CsUO2(NO3)3 (R-3c) by r2SCAN meta-GGA -> wavenumber of the most intense infrared band 1536 cm⁻¹, maximum IR mode intensity 3117 km/mol, IR intensity summed over all modes 6631 km/mol, highest infrared-active longitudinal optical mode frequency 1576 cm⁻¹
gadolinium molybdenum oxide Gd₂MoO₆ (I4̄2m) by r2SCAN and HSE06 -> wavenumber of the most intense infrared band 800 cm⁻¹, maximum IR mode intensity 2877 km/mol, IR intensity summed over all modes 8238 km/mol, highest infrared-active longitudinal optical mode frequency 985 cm⁻¹
zirconium tungsten nitride Zr₃WN₆ (Cmc2₁) by r2SCAN meta-GGA -> wavenumber of the most intense infrared band 356 cm⁻¹, maximum IR mode intensity 2830 km/mol, IR intensity summed over all modes 18543 km/mol, highest infrared-active longitudinal optical mode frequency 946 cm⁻¹
KLi2BO3 (Pnma) by r2SCAN meta-GGA -> wavenumber of the most intense infrared band 1296 cm⁻¹, maximum IR mode intensity 994 km/mol, IR intensity summed over all modes 3516 km/mol, highest infrared-active longitudinal optical mode frequency 1396 cm⁻¹
copper indium telluride CuIn₅Te₈ (P4̄2m) by r2SCAN+rVV10 and r2SCAN -> wavenumber of the most intense infrared band 171 cm⁻¹, maximum IR mode intensity 593 km/mol, IR intensity summed over all modes 1795 km/mol, highest infrared-active longitudinal optical mode frequency 191 cm⁻¹
hexagonal cesium nickel fluoride (P6₃/mmc) by r2SCAN+U and HSE06 -> wavenumber of the most intense infrared band 334 cm⁻¹, maximum IR mode intensity 318 km/mol, IR intensity summed over all modes 791 km/mol, highest infrared-active longitudinal optical mode frequency 460 cm⁻¹
ilmenite-type lithium niobate (R3̄) by r2SCAN meta-GGA -> wavenumber of the most intense infrared band 595 cm⁻¹, maximum IR mode intensity 1979 km/mol, IR intensity summed over all modes 5412 km/mol, highest infrared-active longitudinal optical mode frequency 825 cm⁻¹
barium strontium silicide Ba₃SrSi₂ (Pmc2₁) by r2SCAN meta-GGA -> wavenumber of the most intense infrared band 156 cm⁻¹, maximum IR mode intensity 1249 km/mol, IR intensity summed over all modes 4010 km/mol, highest infrared-active longitudinal optical mode frequency 231 cm⁻¹
Ca₃AsBr₃ (Pm3̄m) by r2SCAN+rVV10 and r2SCAN -> wavenumber of the most intense infrared band 178 cm⁻¹, maximum IR mode intensity 1341 km/mol, IR intensity summed over all modes 1806 km/mol, highest infrared-active longitudinal optical mode frequency 259 cm⁻¹
K2NiF4-type dicalcium silicate by r2SCAN meta-GGA -> wavenumber of the most intense infrared band 442 cm⁻¹, maximum IR mode intensity 2254 km/mol, IR intensity summed over all modes 6212 km/mol, highest infrared-active longitudinal optical mode frequency 835 cm⁻¹
magnesium cadmium sulfide MgCdS₂ (I4̄2d) by r2SCAN meta-GGA -> wavenumber of the most intense infrared band 320 cm⁻¹, maximum IR mode intensity 332 km/mol, IR intensity summed over all modes 1302 km/mol, highest infrared-active longitudinal optical mode frequency 395 cm⁻¹
SrAl₂O(BO₃)₂ (R32) by r2SCAN meta-GGA -> wavenumber of the most intense infrared band 1278 cm⁻¹, maximum IR mode intensity 4730 km/mol, IR intensity summed over all modes 9001 km/mol, highest infrared-active longitudinal optical mode frequency 1408 cm⁻¹
silver copper indium sulfide AgCuIn₂S₄ (I4̄2m) by r2SCAN meta-GGA -> wavenumber of the most intense infrared band 214 cm⁻¹, maximum IR mode intensity 660 km/mol, IR intensity summed over all modes 2085 km/mol, highest infrared-active longitudinal optical mode frequency 325 cm⁻¹
YSc₃(BO₃)₄ (P1̄) by r2SCAN meta-GGA -> wavenumber of the most intense infrared band 1212 cm⁻¹, maximum IR mode intensity 5609 km/mol, IR intensity summed over all modes 21282 km/mol, highest infrared-active longitudinal optical mode frequency 1382 cm⁻¹
2H-zinc selenide by r2SCAN meta-GGA -> wavenumber of the most intense infrared band 206 cm⁻¹, maximum IR mode intensity 216 km/mol, IR intensity summed over all modes 336 km/mol, highest infrared-active longitudinal optical mode frequency 249 cm⁻¹ [lab value: zone-centre LO phonon = 31.8 meV (wurtzite, 4 K)]
zinc manganese indium oxide ZnMnIn₂O₆ (R3) by r2SCAN+U and HSE06 -> wavenumber of the most intense infrared band 474 cm⁻¹, maximum IR mode intensity 4046 km/mol, IR intensity summed over all modes 8042 km/mol, highest infrared-active longitudinal optical mode frequency 670 cm⁻¹